Computed values

1. K3Tl3AgBr8 [C2/m]: r2SCAN+rVV10 hole mass (at 14° from the normal to the ab plane) 0.96 m_e, hole mass (at 14° from a) 3.9 m_e, hole mass (along b) 4.4 m_e
2. Cu2ZnGeSe4 [I-4]: r2SCAN bulk modulus 68 GPa
3. ZrCu2Al4 [P21/m]: r2SCAN nearest neighbours (Cu–Al) 2.42 Å, nearest neighbours (Zr–Al) 2.88 Å
4. NbV2Ru [Fm-3m]: r2SCAN absorption of a small sphere in water (400 to 700 nm) 8.5 μm²/μm³, absorption of a small sphere in water (700 to 1350 nm) 2.8 μm²/μm³
5. YPd6Cu5 [Cmmm]: r2SCAN mean Bader basin volume (Y) 12.8 Å³, mean Bader basin volume (Pd) 16.8 Å³, mean Bader basin volume (Cu) 11.8 Å³
6. AgPS [Pnma]: r2SCAN field gradient Vzz (Ag) -7.42 ×10²¹ V/m², field gradient's asymmetry (Ag) 0.10, field gradient Vzz (P) -7.36 ×10²¹ V/m², field gradient's asymmetry (P) 0.25, field gradient Vzz (S) 17.7 ×10²¹ V/m², field gradient's asymmetry (S) 0.34
7. YAuZn3 [Cmcm]: r2SCAN electrons per atom (filled shells, Y 4d) 2.4, band centre from the Fermi level (filled shells, Y 4d) -2.37 eV, electrons per atom (filled shells, Au 5d) 9.7, band centre from the Fermi level (filled shells, Au 5d) -5.21 eV, electrons per atom (filled shells, Zn 3d) 10, band centre from the Fermi level (filled shells, Zn 3d) -7.52 eV
8. Zr3CSbN [P-3m1]: r2SCAN nearest neighbours (Zr–C) 2.28 Å, nearest neighbours (Zr–N) 2.29 Å, nearest neighbours (Zr–Sb) 2.99 Å
9. FeNi3Pt [P-1]: r2SCAN elastic constant (C24) -22.9 GPa, elastic constant (C25) -13.3 GPa, elastic constant (C26) -11.5 GPa, elastic constant (C34) 10.6 GPa, elastic constant (C35) 24.4 GPa, elastic constant (C36) -27.2 GPa
10. BaCaPd2P2 [P-3m1]: r2SCAN interband ε2 (3 eV) 4.8, interband ε2 (5 eV) 6.9
11. ThRuHg [Cmcm]: r2SCAN nearest neighbours (Ru–Hg) 2.78 Å, nearest neighbours (Th–Ru) 2.79 Å
12. ZrSi2 [Fddd]: r2SCAN shear modulus 101 GPa, Young's modulus 243 GPa, Poisson ratio 0.20, density 4.92 g/cm³, hydrostatic bulk modulus 131 GPa, universal anisotropy index 0.37; vs measured: ZrSi2 (Cmcm): Young's modulus = 234.8 GPa (ceramic, 293 K, hot pressed, grain size 20-30 um), Poisson's ratio = 0.22; ZrSi2 (phase not stated): density = 4.88 g/cm³ (orthorhombic)